First-principles data

r²SCAN+SOC predicts that the (11-20) surface of HfNbCN (space group P3m1) (6.2 Å film) (remark: doubtful: it includes the strain energy of another functional's geometry) has a surface energy γ of 2.99 J/m^2.
SevenNet-l3i5 (machine-learned potential) gives a (10-10) slab of In3Ga4Ge2 (space group #189) (film thickness 6.3 Å) a surface energy γ of 0.32 J/m^2.
PET-OMat-S (machine-learned potential) predicts that a (110) slab of YbGa (space group #221) (film thickness 12.4 Å) has a surface energy γ of 1.01 J/m^2.
HSE06 predicts that a (11-20) slab of LaNiCu2 (space group #160) (film thickness 4.1 Å) (remark: doubtful: it includes the strain energy of another functional's geometry) has a surface energy γ of 1.18 J/m^2.
r2SCAN gives the (11-20) surface of KRhTe2 (space group R3m) (6.1 Å film) a surface energy γ of 0.55 J/m^2.
PBEsol gives a (110) slab of RbKNaSb (space group #216) (film thickness 5.8 Å) a surface energy γ of 0.19 J/m^2.
r2SCAN predicts that a (001) slab of InGaAl2O6 (space group #15) (film thickness 5.2 Å) has a surface energy γ of 1.22 J/m^2.
LDA gives a (100) slab of IrIn (space group #12) (film thickness 6.5 Å) (remark: doubtful: it includes the strain energy of another functional's geometry) a surface energy γ of 1.43 J/m^2.
LDA gives a (001) slab of V2TiMoO8 (space group #71) (film thickness 9.8 Å) (remark: doubtful: it includes the strain energy of another functional's geometry) a surface energy γ of 0.95 J/m^2.
HSE06 gives a (001) slab of Pd5Al2 (space group #15) (film thickness 10.7 Å) (remark: doubtful: it includes the strain energy of another functional's geometry) a surface energy γ of 1.61 J/m^2.
PBEsol+D3(BJ) gives a (010) slab of AgCdInSe3 (space group #8) (film thickness 10.7 Å) (remark: doubtful: it includes the strain energy of another functional's geometry) a surface energy γ of 0.60 J/m^2.
HSE06 gives a (110) slab of Ta3W2Ru (space group #123) (film thickness 9.0 Å) (remark: doubtful: it includes the strain energy of another functional's geometry) a surface energy γ of 3.23 J/m^2.
BEEF-vdW predicts that the (11-20) surface of Mg4Pd2GaAl (space group P-6m2) (10.9 Å film) (remark: doubtful: it includes the strain energy of another functional's geometry) has a surface energy γ of 1.07 J/m^2.
LDA predicts that a (11-20) slab of RbNaTlBi (space group #160) (film thickness 5.3 Å) (remark: doubtful: it includes the strain energy of another functional's geometry) has a surface energy γ of 0.32 J/m^2.
HSE06 predicts that a (010) slab of AgSbTe2 (silver antimony ditelluride) (space group #12) (film thickness 6.5 Å) (remark: doubtful: it includes the strain energy of another functional's geometry) has a surface energy γ of 0.41 J/m^2.
r2SCAN gives a (010) slab of In3GaN2As2 (space group #8) (film thickness 9.6 Å) a surface energy γ of 0.64 J/m^2.
PBEsol gives the (010) surface of InBiS2 (space group C2/m) (3.7 Å film) a surface energy γ of 0.31 J/m^2.
SCAN gives a (11-20) slab of RbIrTe2 (space group #166) (film thickness 8.2 Å) (remark: doubtful: it includes the strain energy of another functional's geometry) a surface energy γ of 0.56 J/m^2.
WC predicts that a (010) slab of Ag2HgSiS3Se (space group #8) (film thickness 3.9 Å) (remark: doubtful: it includes the strain energy of another functional's geometry) has a surface energy γ of 0.51 J/m^2.
PBEsol predicts that a (010) slab of Co4PdNi3 (space group #12) (film thickness 6.3 Å) has a surface energy γ of 2.56 J/m^2.
PET-OMat-S (machine-learned potential) gives a (11-20) slab of Y3AuZn2 (space group #164) (film thickness 10.0 Å) a surface energy γ of 0.88 J/m^2.
PET-OMat-S (machine-learned potential) gives a (110) slab of ordered LaP0.5As0.5 (space group #123) (film thickness 6.0 Å) a surface energy γ of 0.54 J/m^2.
PBEsol gives a (100) slab of LaRuCoB2 (space group #119) (film thickness 11.3 Å) a surface energy γ of 2.38 J/m^2.
r2SCAN predicts that the (010) surface of Fe3B4 (space group Immm) (5.9 Å film) (remark: doubtful: it includes the strain energy of another functional's geometry) has a surface energy γ of 2.65 J/m^2.